DFT results

Calculations on titanium diphosphide (space group Pnma, No. 62) with DFT-r2SCAN yield a theoretical density of 4.28 g/cm3, a cohesive energy Ec of 4.70 eV atom⁻¹ and a density of states at the Fermi level of 0.20 per eV per atom. Measurements on TiP2 (phase not stated) find a density of 4.272 g/cm³ (X-ray). Calculations on BaIr₂Zn (space group R3̄m, No. 166) with DFT-r2SCAN yield a theoretical density of 12.66 g/cm3, an E_compound − E_competing phases of 154 meV atom⁻¹, a cohesive energy Ec of 4.65 eV atom⁻¹ and a density of states at the Fermi level of 0.72 per eV per atom. With DFT-r2SCAN, we obtain for LaNi₂AsN (space group Cmcm, No. 63) a theoretical density of 7.87 g/cm3, an E_compound − E_competing phases of -15 meV atom⁻¹, a cohesive energy Ec of 5.01 eV atom⁻¹ and a density of states at the Fermi level of 0.70 per eV per atom. Calculations on Cu₂FeSiS₄ (space group P4̄m2, No. 115) with DFT-r2SCAN yield a theoretical density of 3.91 g/cm3, a cohesive energy Ec of 4.04 eV atom⁻¹ and a density of states at the Fermi level of 0.429 per eV per atom. As measured, Cu2FeSiS4 (orthorhombic, Pmn21) has a density of 3.85 g/cm³ (calculated from X-ray cell).